| Formula | Space group | Method | Calculated band gap [eV] | lab value |
|---|---|---|---|---|
| trigonal Ga2SbN2As | P3m1, #156 | HSE06 | 0.0 | - |
| orthorhombic alumina (Al2O3) | Cmc2_1, #36 | LDA | 4.2 | Al2O3 (α, R-3c): band gap 8.7 eV (single crystal) |
| C15b Laves phase MgCu4Sn | - | HSEsol | 0.0 | - |
| monoclinic YAgS2 | C2/m, #12 | HSE06 | 3.0 | - |